- monoclinic C10H16B2N2O2 in No. 15: r2SCAN+rVV10 C 2p orbital occupancy per atom 2.9, occupied C 2p band center relative to the valence band maximum -5.39 eV, H 1s orbital occupancy per atom 0.7, occupied H 1s band center relative to the valence band maximum -5.75 eV, B 2p orbital occupancy per atom 1.7, occupied B 2p band center relative to the valence band maximum -4.32 eV
- orthorhombic Nb5Sn in No. 65: r2SCAN Nb 4d orbital occupancy per atom 4.3, niobium 4d band centre (filled states only, Fermi level at zero) -1.82 eV, Sn 5s orbital occupancy per atom 1.2, tin 5s band centre (filled states only, Fermi level at zero) -8.42 eV, Sn 5p orbital occupancy per atom 2.9, tin 5p band centre (filled states only, Fermi level at zero) -3.30 eV
- Y3Ni4Al2 in C2/m: r2SCAN Y 4d orbital occupancy per atom 2.1, yttrium 4d band centre (filled states only, Fermi level at zero) -2.21 eV, Ni 3d orbital occupancy per atom 8.9, nickel 3d band centre (filled states only, Fermi level at zero) -1.99 eV, Al 3p orbital occupancy per atom 2.5, aluminum 3p band centre (filled states only, Fermi level at zero) -2.76 eV
- cubic La4Ir6O19 in No. 197: r2SCAN O 2p orbital occupancy per atom 4.8, occupied O 2p band center relative to the valence band maximum -4.24 eV
- rhombohedral Lu6IrO12 in No. 148: r2SCAN Lu 5d orbital occupancy per atom 1.2, occupied Lu 5d band center relative to the valence band maximum -2.87 eV, Lu 4f orbital occupancy per atom 14, occupied Lu 4f band center relative to the valence band maximum -1.84 eV, Ir 5d orbital occupancy per atom 6.0, occupied Ir 5d band center relative to the valence band maximum -4.87 eV
- monoclinic Ba3Ce2ZrAs6 in No. 12: r2SCAN+rVV10 Ba 5p orbital occupancy per atom 6.0, occupied Ba 5p band center relative to the valence band maximum -12.91 eV, Ce 5d orbital occupancy per atom 2.2, Ce 4f orbital occupancy per atom 1.0, occupied Ce 4f band center relative to the valence band maximum -0.56 eV, Zr 4d orbital occupancy per atom 2.7
- orthorhombic CsLiUS3 in No. 63: r2SCAN+rVV10 Cs 5p orbital occupancy per atom 6.0, occupied Cs 5p band center relative to the valence band maximum -8.53 eV, U 6d orbital occupancy per atom 2.4, U 5f orbital occupancy per atom 2.9, occupied U 5f band center relative to the valence band maximum -0.78 eV, S 3p orbital occupancy per atom 4.7
- monoclinic Cd[B(OH)4]2·2H2O in No. 13: r2SCAN+rVV10 Cd 4d orbital occupancy per atom 10, occupied Cd 4d band center relative to the valence band maximum -5.42 eV, H 1s orbital occupancy per atom 0.4, occupied H 1s band center relative to the valence band maximum -6.13 eV, B 2p orbital occupancy per atom 1.1, occupied B 2p band center relative to the valence band maximum -5.22 eV
- orthorhombic YAg6In6 in No. 71: r2SCAN Y 4d orbital occupancy per atom 2.2, yttrium 4d band centre (filled states only, Fermi level at zero) -1.90 eV, Ag 4d orbital occupancy per atom 9.8, silver 4d band centre (filled states only, Fermi level at zero) -5.32 eV, In 5s orbital occupancy per atom 1.2, indium 5s band centre (filled states only, Fermi level at zero) -5.71 eV
- orthorhombic Ca3Pt2Zn9 in No. 71: r2SCAN Pt 5d orbital occupancy per atom 9.4, platinum 5d band centre (filled states only, Fermi level at zero) -3.25 eV, Zn 3d orbital occupancy per atom 10, zinc 3d band centre (filled states only, Fermi level at zero) -7.49 eV
- BaPd4Ag2 in I4/mmm: r2SCAN Ba 5p orbital occupancy per atom 5.9, barium 5p band centre (filled states only, Fermi level at zero) -12.80 eV, Pd 4d orbital occupancy per atom 9.6, palladium 4d band centre (filled states only, Fermi level at zero) -2.04 eV, Ag 4d orbital occupancy per atom 9.8, silver 4d band centre (filled states only, Fermi level at zero) -4.38 eV
- tetragonal KAc2AlO5 in No. 140: r2SCAN K 3p orbital occupancy per atom 5.9, occupied K 3p band center relative to the valence band maximum -12.11 eV, Al 3p orbital occupancy per atom 0.7, occupied Al 3p band center relative to the valence band maximum -2.87 eV, Ac 6d orbital occupancy per atom 1.1, occupied Ac 6d band center relative to the valence band maximum -2.14 eV
- cubic Mn3Sn in No. 225: r2SCAN Mn 3d orbital occupancy per atom 5.7, manganese 3d band centre (filled states only, Fermi level at zero) -3.39 eV, Sn 5s orbital occupancy per atom 1.5, tin 5s band centre (filled states only, Fermi level at zero) -8.78 eV, Sn 5p orbital occupancy per atom 3.6, tin 5p band centre (filled states only, Fermi level at zero) -3.92 eV
- monoclinic MnNi2Pt6 in No. 12: r2SCAN Mn 3d orbital occupancy per atom 5.5, manganese 3d band centre (filled states only, Fermi level at zero) -2.90 eV, Ni 3d orbital occupancy per atom 8.7, nickel 3d band centre (filled states only, Fermi level at zero) -2.15 eV, Pt 5d orbital occupancy per atom 9.0, platinum 5d band centre (filled states only, Fermi level at zero) -3.53 eV
- Ag3PoF7 in Cm: r2SCAN Ag 4d orbital occupancy per atom 9.9, occupied Ag 4d band center relative to the valence band maximum -0.98 eV, Po 6p orbital occupancy per atom 1.3, occupied Po 6p band center relative to the valence band maximum -5.88 eV, F 2p orbital occupancy per atom 5.6, occupied F 2p band center relative to the valence band maximum -3.85 eV
- monoclinic ZrTe5 in No. 8: r2SCAN+rVV10 Zr 4d orbital occupancy per atom 3.0, occupied Zr 4d band center relative to the valence band maximum -2.53 eV, Te 5s orbital occupancy per atom 1.9, occupied Te 5s band center relative to the valence band maximum -11.17 eV, Te 5p orbital occupancy per atom 4.1, occupied Te 5p band center relative to the valence band maximum -2.85 eV